compound; symmetry; case; method; remark; result
Pb₇S₃Se₃Te; P1, #1; Vac_Se⁰ (site 2 of 3), 28-site supercell, all Δμ = 0 relative to the elemental phases; MACE-MPA-0 (machine-learned potential); -; defect formation energy 2.1 eV
Cu3PSe4; Pmn21; Ti substituting for P, 1 in 4; hybrid DFT (HSE06); doubtful: a missing or small moment may come from starting with too little spin, or none; theoretical gap between filled and empty levels 0.000 eV